Simulation summary

MgZn3Hg2S2Se4 (Cm)
functional: HSE06
calculated smallest direct gap: 1.499 eV

Sc3Mn2Ag (P4/mmm)
functional: r2SCAN
remark: doubtful: it relaxed to a cell whose proportions differ from the given one's by over 8%
bulk modulus: 68 GPa

intermetallic Cd2PtSn (Cmc21), -0.5% [001] uniaxial strain
functional: r2SCAN
volume: 21.0 Å³/atom

PbCd6S3Se4 (R3m)
functional: PET-OMAD-S (machine-learned potential)
elastic constant C44: 34.87 GPa
Poisson's ratio (Hill average): 0.314
longitudinal speed of sound in a polycrystal: 3.934 km/s
transverse speed of sound in a polycrystal: 2.048 km/s
elastic Debye temperature: 243.6 K

gamma-germanium(IV) nitride (Fd-3m), -0.8% (110) biaxial strain
functional: mBJ
mean electron mass: 0.37 m_e

antimony(III) sulfide (Sb2S3) (R-3c)
functional: MACE-MPA-0 (machine-learned potential)
remark: doubtful: the cell is unstable against strain in DFT
elastic constant C11: -4.20 GPa
elastic constant C12: 32.58 GPa
elastic constant C13: 15.81 GPa
elastic constant C33: 28.79 GPa
elastic constant C44: -1.66 GPa

intermetallic Ba2Cu4Sn3Bi (P-4m2), -1% (100) biaxial strain
functional: PET-MAD-S 1.6 (machine-learned potential)
energy relative to the unstrained cell: 1.520 meV/atom
mean in-plane stress, positive in tension: -1.028 GPa

In3AlP3As (Cm), -1.2% (010) biaxial strain
functional: PBEsol
calculated band gap: 0.93 eV

hafnium silver zinc fluoride (Hf2Ag2ZnF14) (C2/m)
functional: PBEsol
volume: 14.2 Å³/atom

CH7P7O4 (Pc)
functional: HSE06+D3
mean electron mass: 2.54 m_e

B5PN2Sb2 (I-4m2)
functional: PET-OMAD-S (machine-learned potential)
energy of formation: 0.28 eV/atom

cubic sodium niobium oxide, 8 GPa
functional: SCAN0
calculated band gap: 4.18 eV
experimental value: NaNbO3 (cubic, Pm-3m) at ambient pressure: optical gap 3.29 eV (powder, polymerised gel synthesis, UV-visible absorption)

1T-silicon ditelluride, -2.4% [1-100] uniaxial strain
functional: r²SCAN+D4
volume: 28.0 Å³/atom

potassium nickel hydride (K2NiH4) (I4/mmm)
functional: PBEsol
lowest optical phonon at the zone centre (negative if imaginary): 106.1 cm⁻¹

intermetallic CuInSn6 (R-3), -3.6% [1-100] uniaxial strain
functional: optB88-vdW
volume: 27.0 Å³/atom

CuCoSnSe4 (Imma)
functional: r2SCAN
volume: 20.9 Å³/atom

intermetallic Re3Pt (Pm-3m), at the lattice parameters of Mn3Pt
functional: PBEsol
density of states within about 0.2 eV of the Fermi level: 0.723 states/eV per atom
mean Fermi velocity: 5.972 10⁵ m/s

Hf3Si5Ge (C2)
functional: r2SCAN
elastic Debye temperature: 470.3 K

In4AlAsSb4 (R3m), -1% biaxial strain in the (0001) plane
functional: r2SCAN
lattice constant a: 4.480 Å
lattice constant c: 55.58 Å
density: 5.405 g/cm³
mean distance to the nearest neighbour: 2.706 Å
shortest distance from As to its first shell of neighbours: 2.459 Å
longest distance from As to its first shell of neighbours: 2.711 Å

intermetallic Ti5Ta4Co (P4/mmm)
functional: MACE-MPA-0 (machine-learned potential)
volume: 16.7 Å³/atom

yttrium bismuth telluride (Y2BiTe) (P4/mmm)
functional: SevenNet-0 (machine-learned potential)
volume: 30.7 Å³/atom

BaCaAsH (P63mc)
functional: HSE06
calculated smallest direct gap: 2.426 eV

intermetallic AuPd4NiSn2 (Amm2)
functional: r2SCAN
density of states within about 0.2 eV of the Fermi level: 0.431 states/eV per atom

L12 Ni3Fe (Pm-3m), +4.5% (111) biaxial strain
functional: PBEsol
remark: doubtful
mean Fermi velocity: 3.038 10⁵ m/s

intermetallic ZrGa12 (Fm-3m)
functional: r2SCAN
density: 5.384 g/cm³
mean distance to the nearest neighbour: 2.458 Å
lattice constant a: 10.46 Å
mean distance from the Ga site to its 5 nearest neighbours: 2.491 Å

Ru2NiAl (P4/mmm)
functional: optPBE-vdW
elastic Debye temperature: 482.5 K

Zr3Hf2TiGe2P (Amm2), 33% unlike-species pairs, Amm2 ordering
functional: MACE-MPA-0 (machine-learned potential)
volume: 18.5 Å³/atom

Sc2S2Te (I4/mmm)
functional: r2SCAN
energy of formation: -1.55 eV/atom

Zn4SSe2Te (P-4m2)
functional: PBEsol
mean electron mass: 0.10 m_e

Ta16Cu2Au2AlGa3 (I422), 3 GPa
functional: PET-MAD-S 1.6 (machine-learned potential)
volume: 16.7 Å³/atom

YNi2P2 (Fddd), on the lattice of YNi2B2
functional: r2SCAN
density of states within about 0.2 eV of the Fermi level: 0.343 states/eV per atom

barium titanium tin oxide (BaTi2SnO6) (P4/mmm)
functional: r2SCAN
lattice constant a: 3.962 Å
lattice constant c: 7.907 Å
density: 5.989 g/cm³
mean distance to the nearest neighbour: 2.133 Å